Crystal & Space group & Method & Result \\
\hline
NaAgCoBr4 & I-4 & r2SCAN+U+rVV10 & magnetization M 0.43 μB/atom \\
alpha-LiUO$_2$(PO$_4$) & - & DFT (r2SCAN) & 2p orbital population per O atom (occupied states) 4.7; barycentre of the filled part of the O 2p band referenced to the valence band edge E$_v$ -2.51 eV \\
BaRuSi & Cmcm & r2SCAN+rVV10 & first-neighbor distance r(Ru–Si) 2.36 Å; first-neighbor distance r(Ba–Ru) 3.39 Å \\
BaCu$_2$SiSeS$_3$ & P1 & DFT (r2SCAN) & average net Bader charge per Ba atom 1.52 e; average net Bader charge per Cu atom 0.45 e; average net Bader charge per Si atom 2.55 e; average net Bader charge per Se atom -1.14 e; average net Bader charge per S atom -1.27 e \\
Sr$_2$Ni$_2$ZrS$_5$ & C2/m & DFT (r2SCAN) & average net Bader charge per Sr atom 1.53 e; average net Bader charge per Ni atom 0.44 e; average net Bader charge per Zr atom 2.04 e; average net Bader charge per S atom -1.20 e \\
Tl$_6$Mn$_3$Br$_{14}$ & P1 & r2SCAN+U+rVV10 & total spin moment (SOC included) 5.00 μB per formula unit \\
SrSn$_5$Te$_7$ & Cmcm & r2SCAN+rVV10 & barycentre of the filled part of the Te 5p band referenced to the Fermi energy -2.55 eV \\
SrCaPo$_2$ & R-3m & r2SCAN+rVV10 & energy offset between the first and second valence bands 0.00 eV \\
CsH$_2$ICl$_8$ & P-1 & r2SCAN+rVV10 & barycentre of the filled part of the Cl 3p band referenced to the valence band edge E$_v$ -1.53 eV \\
K7SrGd2B15O30 & R32 & DFT (r2SCAN) & absolute value of eQV_zz/h at the gadolinium nucleus 275 MHz; Gd NQR frequency ν$_{NQR}$ (highest line) 137 MHz \\
C$_{17}$H$_{10}$F$_4$N$_2$ & P-1 & r2SCAN+rVV10 & energy above the ground-state hull 308 meV atom⁻¹; cohesive energy E$_c$ 5.34 eV/atom; ρ$_{calc}$ 1.70 g/cm3 \\
Zr$_2$V$_2$C$_3$ & C2/m & DFT (r2SCAN) & elastic constant C$_{11}$ 352 GPa; elastic constant C$_{12}$ 138 GPa; elastic constant C$_{13}$ 155 GPa; elastic constant C$_{22}$ 405 GPa; elastic constant C$_{23}$ 66.2 GPa; elastic constant C$_{33}$ 400 GPa \\